DFT results

formula & symmetry & functional & bulk modulus B [GPa] \\
\hline
tetragonal Hf$_{3}$TiC$_{2}$N$_{2}$ & P4mm & PET-OMAD-S (machine-learned potential) & 244 \\
rhombohedral GaSbP$_{6}$ & R3m & PBEsol & 54 \\
tetragonal AlAg & P4/mmm & MACE-MPA-0 (machine-learned potential) & 77 \\
triclinic Ga$_{5}$Sb$_{2}$P$_{2}$As & P1 & PET-OMat-S+D3(BJ) (machine-learned potential) & 63 \\